Simulation summary

With HSE06 on r²SCAN geometries, we obtain for an O atom (bonded to 1 Ga and 3 Zn; 3.22 Å from the defect) at interstitial H (charge -1; as a hydroxyl; nearest metals Zn at 2.4 Å, Zn at 2.5 Å, In at 2.6 Å, Ga at 2.9 Å and Ga at 3.3 Å) in a-In–Ga–Zn–O with cation ratio In:Ga:Zn = 2:3:1 (remark: such values missed their lab check; a learned potential made the glass; metals trap two of the electrons, and in HSE06 such forms are almost never as stable as charge +1; includes a lasting rearrangement of the glass) a C_Q (e²qQ/h) of ¹⁷O of 3.10 MHz. Calculations on an O atom (bonded to 2 In and 1 Zn at 1.95 to 2.11 Å) in amorphous In-Ga-Zn oxide (In:Ga:Zn = 5:1:6) (defect-free, quenched sample 6) with LAK on r²SCAN geometries (remark: such values missed their lab check; a learned potential made the glass) yield a C_Q (e²qQ/h) of ¹⁷O of -4.85 MHz. Calculations on an O atom (bonded to 2 In and 1 Ga; 2.75 Å from the defect) at an O vacancy holding two H (charge 0; as two H on metals; the missing O was bonded to 3 In and 1 Ga; nearest metals In at 2.1 Å, Ga at 2.2 Å, In at 2.4 Å, In at 2.4 Å and Ga at 3.7 Å) in a-In–Ga–Zn–O with cation ratio In:Ga:Zn = 3:2:1 with LAK on r²SCAN geometries (remark: such values missed their lab check; a learned potential made the glass) yield a C_Q (e²qQ/h) of ¹⁷O of 4.73 MHz. Calculations on an O atom (bonded to 1 Ga and 3 Zn; 2.86 Å from the defect) at an O vacancy with one H 2.5 Å away (charge -1; as H on metal; the missing O was bonded to 1 Ga and 2 Zn; the metals nearest to the vacant site are Ga at 1.6 Å, Zn at 1.7 Å, Zn at 2.2 Å, Ga at 2.9 Å and Ga at 3.3 Å) in amorphous oxide of Ga and Zn in the atomic ratio 1:1 with LAK on r²SCAN geometries (remark: such values missed their lab check; a learned potential made the glass; metals trap two of the electrons) yield a C_Q (e²qQ/h) of ¹⁷O of -1.84 MHz. With LAK on r²SCAN geometries, we obtain for an O atom (bonded to 3 Ga at 1.84 to 2.01 Å) in amorphous oxide of In and Ga in the atomic ratio 1:1 (pristine, quenched model 5) (remark: such values missed their lab check; a learned potential made the glass) a C_Q (e²qQ/h) of ¹⁷O of 4.74 MHz. With DFT-r2SCAN, we obtain for an O atom (bonded to 1 Ga and 2 Zn; 2.98 Å from the defect) at an O vacancy (charge 0; the missing O was bonded to 1 Ga and 3 Zn; nearest metals Zn at 1.4 Å, Zn at 1.8 Å, Zn at 1.9 Å, Ga at 3.0 Å and Zn at 3.4 Å) in amorphous Ga-Zn oxide (Ga:Zn = 1:5) (remark: such values missed their lab check; a learned potential made the glass; includes a lasting rearrangement of the glass) a C_Q (e²qQ/h) of ¹⁷O of -4.63 MHz and a η (EFG) of 0.45. With r²SCAN with semicore states, we obtain for an O atom (bonded to 1 In and 2 Ga at 1.83 to 2.20 Å) in amorphous oxide of In and Ga in the atomic ratio 1:2 (pristine, quenched model 7) (remark: such values missed their lab check; a learned potential made the glass) a C_Q (e²qQ/h) of ¹⁷O of 5.41 MHz. With LAK on r²SCAN geometries, we obtain for an O atom (bonded to 2 In and 2 Ga; 3.20 Å from the defect) at an O vacancy with one H 3.4 Å away (charge -1; as H on metal; the missing O was bonded to 1 In, 1 Ga and 2 Zn; the metals nearest to the vacant site are In at 1.4 Å, In at 2.1 Å, In at 2.1 Å, Zn at 3.0 Å and Ga at 3.4 Å) in a-In–Ga–Zn–O with cation ratio In:Ga:Zn = 4:2:3 (remark: such values missed their lab check; a learned potential made the glass; metals trap two of the electrons, and in HSE06 such forms are almost never as stable as charge +1) a C_Q (e²qQ/h) of ¹⁷O of 2.18 MHz. With DFT-r2SCAN, we obtain for an O atom (bonded to 2 In and 2 Zn; 3.22 Å from the defect) at an O vacancy with one H 3.8 Å away (charge -1; as H on metal; the missing O was bonded to 1 Ga and 2 Zn; the metals nearest to the vacant site are In at 1.6 Å, In at 1.8 Å, Zn at 1.9 Å, Zn at 3.5 Å and In at 3.6 Å) in amorphous In-Ga-Zn oxide (In:Ga:Zn = 5:1:3) (remark: such values missed their lab check; a learned potential made the glass; it may ionize in a larger cell; metals trap two of the electrons, and in HSE06 such forms are almost never as stable as charge +1) a C_Q (e²qQ/h) of ¹⁷O of 3.10 MHz and a η (EFG) of 0.54. Calculations on an O atom (bonded to 2 In, 1 Ga and 1 Zn at 1.80 to 2.23 Å) in a-In–Ga–Zn–O with cation ratio In:Ga:Zn = 3:1:1 (pristine, quenched model 7) with r²SCAN with semicore states (remark: such values missed their lab check; a learned potential made the glass) yield a C_Q (e²qQ/h) of ¹⁷O of -3.52 MHz. Calculations on an O atom (bonded to 2 In and 1 Ga; 3.22 Å from the defect) at an O vacancy (charge 0; the missing O was bonded to 1 In, 1 Ga and 1 Zn; nearest metals Ga at 1.6 Å, In at 1.6 Å, Zn at 2.0 Å, In at 3.3 Å and Zn at 3.4 Å) in amorphous In-Ga-Zn oxide (In:Ga:Zn = 2:1:2) with LAK on r²SCAN geometries (remark: such values missed their lab check; a learned potential made the glass) yield a C_Q (e²qQ/h) of ¹⁷O of 4.42 MHz. Calculations on an O atom (bonded to 2 In, 1 Ga and 1 Zn; 2.75 Å from the defect) at interstitial H (charge -1; as H on metal; nearest metals In at 1.8 Å, Zn at 2.0 Å, Ga at 2.7 Å, In at 2.8 Å and Zn at 2.9 Å) in a-In–Ga–Zn–O with cation ratio In:Ga:Zn = 3:1:2 with HSE06 on r²SCAN geometries (remark: such values missed their lab check; a learned potential made the glass; usually not the lowest form at this charge; includes a lasting rearrangement of the glass; the sign means little, as η is near 1) yield a C_Q (e²qQ/h) of ¹⁷O of -2.41 MHz. With LAK on r²SCAN geometries, we obtain for an O atom (bonded to 1 In and 3 Zn at 1.98 to 2.15 Å) in amorphous oxide of In and Zn in the atomic ratio 1:5 (pristine, quenched model 3) (remark: such values missed their lab check; a learned potential made the glass) a C_Q (e²qQ/h) of ¹⁷O of 2.43 MHz. Calculations on an O atom (bonded to 4 Zn; 2.57 Å from the defect) at an O vacancy holding one H (charge -1; as H on metal; the missing O was bonded to 1 Ga and 2 Zn; nearest metals Zn at 1.4 Å, Ga at 1.8 Å, Zn at 2.0 Å, Zn at 3.4 Å and In at 3.6 Å) in a-In–Ga–Zn–O with cation ratio In:Ga:Zn = 1:1:4 with HSE06 on r²SCAN geometries (remark: such values missed their lab check; a learned potential made the glass; it may ionize in a larger cell; metals trap two of the electrons, and in HSE06 such forms are almost never as stable as charge +1) yield a C_Q (e²qQ/h) of ¹⁷O of -1.33 MHz. Calculations on an O atom (bonded to 3 Zn; to 1 In and 3 Zn without the defect; 2.14 Å from the defect) at interstitial H (charge -1; as a hydroxyl; nearest metals In at 2.6 Å, Zn at 2.7 Å, In at 2.7 Å, Zn at 2.9 Å and Zn at 2.9 Å) in amorphous oxide of In and Zn in the atomic ratio 1:3 with LAK on r²SCAN geometries (remark: such values missed their lab check; a learned potential made the glass; it may ionize in a larger cell; metals trap two of the electrons, and in HSE06 such forms are almost never as stable as charge +1; includes a lasting rearrangement of the glass; the sign means little, as η is near 1) yield a C_Q (e²qQ/h) of ¹⁷O of -2.90 MHz. With DFT-r2SCAN, we obtain for an O atom (bonded to 1 In, 1 Ga and 2 Zn; 3.08 Å from the defect) at an O vacancy holding one H (charge -1; as H on metal; the missing O was bonded to 2 In and 1 Ga; nearest metals Ga at 2.0 Å, In at 2.4 Å, In at 2.4 Å, Zn at 3.1 Å and Ga at 3.1 Å) in amorphous In-Ga-Zn oxide (In:Ga:Zn = 2:1:3) (remark: such values missed their lab check; a learned potential made the glass; it may ionize in a larger cell; metals trap two of the electrons, and in HSE06 such forms are almost never as stable as charge +1; includes a lasting rearrangement of the glass) a C_Q (e²qQ/h) of ¹⁷O of 1.72 MHz and a η (EFG) of 0.58. Calculations on an O atom (neighbours In at 2.14 Å (which has 4 O), In at 2.21 Å (6 O), In at 2.27 Å (5 O), In at 2.27 Å (6 O); 2.16 Å from the defect) at an O vacancy (charge +2; the missing O was bonded to 3 In and 1 Ga; nearest metals In at 2.1 Å, In at 2.2 Å, In at 2.6 Å, Ga at 2.6 Å and In at 3.6 Å) in amorphous In-Ga oxide (In:Ga = 3:1) with LAK on r²SCAN geometries (remark: such values missed their lab check; a learned potential made the glass) yield a C_Q (e²qQ/h) of ¹⁷O of 1.14 MHz and a η (EFG) of 0.58. Calculations on an O atom (bonded to 2 In and 2 Ga; 2.96 Å from the defect) at an O vacancy holding one H (charge -1; as H on metal; the missing O was bonded to 1 In, 1 Ga and 1 Zn; nearest metals Zn at 1.7 Å, In at 2.0 Å, Ga at 2.6 Å, Ga at 3.4 Å and Ga at 3.6 Å) in amorphous phase of InGaZnO4 (3 K/ps quench) with HSE06 on r²SCAN geometries (remark: such values missed their lab check; a learned potential made the glass; metals trap two of the electrons, and in HSE06 such forms are almost never as stable as charge +1) yield a C_Q (e²qQ/h) of ¹⁷O of -2.67 MHz. With HSE06 on r²SCAN geometries, we obtain for an O atom (bonded to 1 In, 2 Ga and 1 Zn; 2.67 Å from the defect) at interstitial H (charge -1; as H on metal; nearest metals Ga at 1.6 Å, Zn at 2.1 Å, In at 2.8 Å, Zn at 3.0 Å and Zn at 3.2 Å) in a-In–Ga–Zn–O with cation ratio In:Ga:Zn = 1:2:1 (remark: such values missed their lab check; a learned potential made the glass; usually not the lowest form at this charge) a C_Q (e²qQ/h) of ¹⁷O of 3.27 MHz. Calculations on an O atom (bonded to 2 Ga and 1 Zn; 3.27 Å from the defect) at interstitial H (charge -1; as H on metal; nearest metals Zn at 1.6 Å, Zn at 1.7 Å, Zn at 2.8 Å, Ga at 3.0 Å and Zn at 3.1 Å) in amorphous oxide of Ga and Zn in the atomic ratio 2:1 with HSE06 on r²SCAN geometries (remark: such values missed their lab check; a learned potential made the glass; usually not the lowest form at this charge) yield a C_Q (e²qQ/h) of ¹⁷O of 5.29 MHz. Calculations on an O atom (bonded to 2 Ga and 1 Zn at 1.87 to 1.99 Å) (the lower in coupling of 2 such) in amorphous oxide of Ga and Zn in the atomic ratio 5:1 (pristine, quenched model 7) with r²SCAN with semicore states (remark: such values missed their lab check; a learned potential made the glass) yield a C_Q (e²qQ/h) of ¹⁷O of -4.02 MHz. Calculations on an O atom (bonded to 4 In; 2.76 Å from the defect) at an O vacancy (charge 0; the missing O was bonded to 3 In; nearest metals In at 1.5 Å, In at 2.3 Å, In at 2.8 Å, In at 3.8 Å and In at 3.9 Å) in a-In–Ga–Zn–O with cation ratio In:Ga:Zn = 4:1:1 with DFT-r2SCAN (remark: such values missed their lab check; a learned potential made the glass; includes a lasting rearrangement of the glass; the sign means little, as η is near 1) yield a C_Q (e²qQ/h) of ¹⁷O of -2.15 MHz and a η (EFG) of 0.91. With HSE06 on r²SCAN geometries, we obtain for an O atom (bonded to 3 In and 1 Zn; 3.84 Å from the defect) at interstitial H (charge -1; as a hydroxyl; nearest metals Zn at 2.5 Å, Zn at 2.5 Å, In at 2.6 Å, In at 2.9 Å and In at 3.1 Å) in amorphous In-Zn oxide (In:Zn = 1:1) (remark: such values missed their lab check; a learned potential made the glass; it may ionize in a larger cell; metals trap two of the electrons, and in HSE06 such forms are almost never as stable as charge +1; includes a lasting rearrangement of the glass; the sign means little, as η is near 1) a C_Q (e²qQ/h) of ¹⁷O of 2.08 MHz. With DFT-r2SCAN, we obtain for an O atom (bonded to 3 In and 1 Zn; 3.45 Å from the defect) at interstitial H (charge +1; as a hydroxyl; nearest metals Zn at 2.4 Å, Zn at 2.5 Å, Zn at 2.5 Å, In at 2.8 Å and Zn at 2.9 Å) in amorphous oxide of In and Zn in the atomic ratio 2:1 (remark: such values missed their lab check; a learned potential made the glass; the sign means little, as η is near 1) a C_Q (e²qQ/h) of ¹⁷O of -2.78 MHz and a η (EFG) of 0.97.